Simulation summary

| Crystal | Case | Method | Remark | Result |
|---|---|---|---|---|
| the gas-phase dissociative electron attachment e⁻ + Fe(PF3)2 → Fe(PF3)⁻ + PF3 | - | r2SCAN-D4//ωB97X-D3(BJ) | not checked against measurements | reaction threshold energy from thermochemistry at 0 K 0.45 eV |
| a free-standing (111) film of 2 cation layers cut from monoclinic (P21/c) Hf0.5Zr0.5O2 | Hf and Zr in alternate planes, bare | one-shot HSE06 on r2SCAN+rVV10 orbitals and geometries | not checked against measurements; the k-mesh can miss a band edge | ionization energy averaged over both surfaces 7.87 eV; EA (average of both surfaces) 2.24 eV; calculated energy gap (counting any surface states) 5.63 eV |